Calculated properties

With HSE06 on r2SCAN geometries, we obtain for an O atom (neighbours Ga at 1.87 Å (which has 5 O), Ga at 1.89 Å (5 O), In at 2.14 Å (6 O); 2.59 Å from the defect) at an O vacancy holding one H (charge -1; as H on metal; the missing O was bonded to 2 Ga; nearest metals Ga at 1.9 Å, Ga at 2.3 Å, Zn at 2.6 Å, Ga at 2.9 Å and Zn at 3.0 Å) in amorphous In-Ga-Zn-O (In:Ga:Zn = 1:4:1) (remark: such values missed their lab check; a learned potential made the glass; metals trap two of the electrons, and in HSE06 such forms are almost never as stable as charge +1) a ¹⁷O QCC (C_Q) of 4.08 MHz and an EFG asymmetry parameter η of 0.59.
With ωB97X-D3(BJ), we obtain for gaseous RuH(cymene)(CH3O) (cymene: p-cymene) a net dipole moment of 3.56 D.
Calculations on an unsupported (001) film with a thickness of 2.86 nm, made of Ru2Al3 in #139 (20 atomic layers thick, terminated on each side by Al 1.26 Å above the next Ru plane before relaxation, current in the [110] direction at 300 K) with RPBE on rescaled r2SCAN geometries (remark: not checked against measurements) yield a conductance per unit width in the ballistic limit of 18.0 G₀/nm, an area-normalized ballistic conductance of 0.482 ×10¹⁵ S/m², a (G_bal/A)/(G_bal/A)_bulk of 0.961 and a conductivity relative to bulk at the same constant relaxation time of 1.01.
With RPBE on rescaled r2SCAN geometries, we obtain for an unsupported (111) film with a thickness of 1.93 nm, made of TaC in #225 (15-layer slab, Ta-terminated on both sides) a density of states at the Fermi level of 0.410 states/(eV atom).
Calculations on an O atom (in HO2; bonded to H and O; donating an H bond to S) of reacted O3 (split into HO2 (with H from the slab, on S) and HOS (with SH from the slab, on Zn)) on zinc-blende ZnS(110) surface with one H2S for every top-layer Zn, a third of them dissociated into SH and H (adsorbate coverage of 0.82 per nm²) with HSE06 ΔSCF on r2SCAN+rVV10 geometries (remark: its lab check passed, but had no case like this; the surface is metastable, as it has a lower form; other products may be lower; less sure, as electrons probably drifted into a level that the hole pulls down) yield a BE(O 1s) relative to E_vac of the surface prior to adsorption (single-line experimental calibration) of 538.13 eV.
Calculations on a single Bi adatom on bare NiAl(110) with r2SCAN+rVV10 yield a shortest interatomic distance to Ni at the equilibrium adsorption site (lowest in energy) of 2.63 Å, a h_ad at the global-minimum site (zero at the clean surface's outermost atom) of 2.03 Å, a Bader charge at the most stable site of -0.23 e and an absolute value of the Hirshfeld-projected spin moment on the adatom, most stable site of 0.00 μB.
Calculations on the O atom (of those within 4 Å) whose 1s level changes most at an O vacancy (charge +2) in amorphous InGaZnO4 of low density (4.75 g/cm³) with r2SCAN with half a core hole (remark: such values missed their lab check; a learned potential made the glass; some sites aren't minima in HSE06; some sites include a lasting rearrangement of the glass) yield a mean shift of the O K-edge absorption onset for the 3 sites coordinated by 3 In and 1 Zn, relative to the same atom in the defect-free structure of -0.59 eV, a mean shift of the O K-edge absorption onset for the 6 sites coordinated by 1 In and 2 Ga, relative to the same atom in the defect-free structure of -0.51 eV, an O K-edge XAS onset shift versus the same atom in the defect-free cell, averaged over 5 sites with 1 In, 1 Ga and 1 Zn neighbours of 0.15 eV, a ⟨ΔE_centroid⟩ (O K-edge XAS, same atom with defect minus without, mean over 36 sites) of -0.13 eV, an O K-edge absorption centroid shift relative to the same atom without the defect, minimum over 36 sites of -0.76 eV and a change in centroid energy of an atom's O K-edge absorption on introducing the defect, highest of 36 sites of 0.37 eV.
Calculations on the reaction HCOOH* → HCOO* + H* on Ru(0001) precovered with 1.3 (Cp) per nm² (1.59 nm² cell) with optB88-vdW//rev-vdW-DF2 (remark: the same calculation in rev-vdW-DF2 missed its lab check on clean surfaces' barriers) yield an E_a from the adsorbed reactant of 0.19 eV and a reverse activation energy relative to the separately adsorbed products of 1.42 eV.
Calculations on the gas-phase reaction AlMe2(tBu) → AlHMe2 + Me2C=CH2 with transition-state theory on r2SCAN-D4//PBE0-D3(BJ) (remark: not checked against measurements) yield a log10 k_uni (s⁻¹) in the high-pressure limit at 200 °C of 0.1 and a log10 k_uni (s⁻¹) in the high-pressure limit at 300 °C of 2.3.
Calculations on an In atom (bonded to 6 O at 2.06 to 2.43 Å) in amorphous In-Ga-Zn-O (In:Ga:Zn = 4:1:1) (defect-free, melt-quenched sample 5) with r2SCAN (remark: such values missed their lab check, which had only other elements; a learned potential made the glass) yield a C_Q(¹¹⁵In) of 319 MHz and an EFG asymmetry parameter η of 0.48.
With r2SCAN on HSE06 geometries, we obtain for K substituting for Ga (K_Ga) in wurtzite GaN in #186 (charge -1, spin 1/2, about Cs symmetry, nucleus: Ga with 4 N at 1.93 to 1.94 Å, 1.94 Å from the atom with the most spin, mean of 2 alike) (remark: the isotropic part lacks core polarization; in a test radical the isotropic part was over 25% off the all-electron value) an isotropic hf interaction constant a of ⁶⁹Ga of -85.5 MHz and an anisotropic part (A∥ − a_iso)/2 of the ⁶⁹Ga hyperfine interaction of -1.90 MHz.
Calculations on Tc on Hf's site in monoclinic HfO2 in P21/c (charge +2, spin 1/2, about C1 symmetry, nucleus: Hf with 7 O at 2.02 to 2.27 Å, 3.32 Å from the atom with the most spin) with PBEsol on HSE06 geometries yield a Voronoi atomic spin population ρ of 0.002 electrons.
Calculations on the reaction Hf(N(CH3)2)3(NH2)* → Hf(HN(CH3)2)(N(CH3)2)2(NH)* on Hf/N-terminated HfN(100) with rev-vdW-DF2 yield a breaking N-H bond distance at the TS of 1.35 Å, a nitrogen-hydrogen distance in the activated complex (bond being formed) of 1.32 Å, a modulus of the imaginary harmonic frequency of the transition structure on a rigid slab of 1392 cm⁻¹, a net charge on the adsorbate at the saddle point (Bader partitioning) of -0.72 e and a change in forward activation energy on including zero-point energy of -0.13 eV.
With TASK, we obtain for a Si vacancy near the interface of nitrided SiO2 on Si(110) (Si side of interface 1, 8.4 Å in, site bound to 4 Si) (remark: one site in one model; shallow levels aren't counted) a most stable defect charge state with the Fermi energy at the top of the silicon valence band of 0.00 e and a stable charge state at the Si CBM of -2 e.
With transition-state theory on HSE06-D3(BJ)//r2SCAN+rVV10, we obtain for the ligand transfer F* + SiHCl3 → Cl* + SiHFCl2, which hands Cl to a top La atom (originally bonded to 9 F) on LaF3(0001) (1.33 nm² cell) (remark: r2SCAN+rVV10 missed its lab check on barriers; a higher saddle may lie on the way; other bonds change too) a log10(k/s⁻¹) from the adsorbed state at 150 °C of 10.9, a log10(k/s⁻¹) from the adsorbed state at 250 °C of 11.2 and a log10(k/s⁻¹) from the adsorbed state at 350 °C of 11.5.
Calculations on SiH3OC(CH3)(CHC(CH3)(O)) on the (100) surface of iridium with detailed balance with unit sticking on rev-vdW-DF2 (remark: this method missed its lab check on binding energies; a lower, chelated state may have been missed) yield a log10(k_des/s⁻¹) at 200 °C of -2.5, a log10(k_des/s⁻¹) at 300 °C of 1.3 and a log10(k_des/s⁻¹) at 400 °C of 4.0.
Calculations on a 5-atom Sn cluster on monolayer 1T-PtSe2 (unreacted with the surface) with r2SCAN+rVV10 (remark: this method missed its lab check) yield a flat-lying to heaped or upright conversion energy of -0.19 eV.
With rev-vdW-DF2, we obtain for a 4-atom Ni cluster on β-Si3N4(10-10) with 4.5 NH2 and 4.5 NH per nm² (most stable cluster geometry obtained, surface reaction not included) (remark: the same calculation in r2SCAN+rVV10 missed its lab check; an atom lies within the surface) an E/atom above the bulk metal of 1.91 eV.
Calculations on a Cl atom (bonded to 3 W of the surface; one of 3 alike) of the adsorbed product of the step TiCl2* → TiCl* + Cl* (earlier: TiCl4 dissociates at its bond to Cl, then the fragment gives Cl to the face) on clean (110) surface of tungsten (adsorbate coverage of 0.88 per nm²) with r2SCAN+rVV10 (remark: the product may have lower forms) yield a closest Cl–W contact distance to the surface of 2.50 Å, a maximum Cl–W bond distance to the substrate of 2.59 Å and a vertical distance above the highest heavy atom of the adsorbate-free surface of 1.9 Å.
Calculations on Ir in an interstitial position (Ir_i) in zinc blende GaAs in #216 (defect charge of -1) with r2SCAN (remark: such values missed their lab check; one k-point can split like atoms by about 0.3 eV) yield an As 3d E_B(defective) − E_B(pristine) in the initial-state picture for an atom 2.5 Å from the defect centre of -0.40 eV, an initial-state As 3d core-level shift (CLS) in binding energy vs. pristine bulk, mean over 2 atoms 2.6 Å from the defect centre of -0.34 eV, an arsenic 3d initial-state chemical shift in binding energy, referenced to the perfect lattice and averaged over the 2 atoms in the lower-valued of 2 distinct sets lying 3.6 Å from the centre of the defect of -0.30 eV, an initial-state chemical shift of the arsenic 3d binding energy, referenced to the perfect lattice, for the atom with the higher value of 2 distinct kinds lying 3.6 Å from the centre of the defect of -0.20 eV, an As 3d E_B(defective) − E_B(pristine) in the initial-state picture for an atom 3.7 Å from the defect centre of -0.76 eV and an As 3d E_B(defective) − E_B(pristine) in the initial-state picture for an atom 5.8 Å from the defect centre of -0.10 eV.
With HSE06 ΔSCF on r2SCAN geometries, we obtain for a pair made of Sc substituting for Si and N substituting for C (Sc_Si–N_C) in 4H-SiC (4H polytype, charge 0, on the C site with 4 Si at 1.88 to 1.90 Å and the Si site with 4 C at 1.88 to 1.89 Å, atom: C with 3 Si at 1.83 Å and 1 Sc at 2.10 Å, 2.1 Å from the defect) (remark: such values missed their lab check) a C 1s core-level shift relative to the same site in the perfect crystal of -1.01 eV and a C 1s XPS chemical shift vs. the mean of all carbon sites in the defect-free crystal of -1.04 eV.
Calculations on Nb3Al in #223 with PBEsol + non-self-consistent spin-orbit coupling on rescaled r2SCAN geometries (remark: not checked against measurements) yield a bulk Sharvin conductance per unit area in the [111] direction at 300 K of 0.945 ×10¹⁵ S/m².
Calculations on polar orthorhombic (Pca21) ZrO2 with Y on 3.12% of the cation sites and Cl on 1.56% of the anion sites (stress-free, one quasi-random Zr31YO63Cl cell, single domain, axis 1 the long one and 3 along the polarization as counted from fluorite) with r2SCAN (remark: not checked against measurements) yield a piezoelectric stress constant e33 of -1.54 C m⁻², a piezoelectric stress constant e31 of -2.00 C m⁻², a piezoelectric stress constant e32 of -1.92 C m⁻², a piezoelectric stress constant e15 of -0.33 C m⁻² and a piezoelectric stress constant e24 of 0.68 C m⁻².
Calculations on one additional B atom incorporated in an amorphous Ti35Al15N50 matrix (in one cell, at the most stable site, with nearby atoms N 1.44, Ti 2.06, Al 2.19, Ti 2.19, Ti 2.24, Ti 2.38 Å away) with r2SCAN (remark: a most stable site has a host atom moved to another place, and a lower one may have been missed; a learned potential made the glass) yield a B vibrational frequency (frozen host, lowest of three modes) of 479 cm⁻¹, a rigid-host ν_vib(B) for the middle of the three modes of 626 cm⁻¹ and a wavenumber of the highest of three localised boron modes in a rigid host of 969 cm⁻¹.